Within ωB97M-V//ωB97X-D3(BJ), gaseous Rh(OH)2F4 (remark: the doublet is spin-contaminated, so the true gap may be twice this) is found to have a relative energy of the doublet state with respect to the quartet of 6.3 kJ/mol.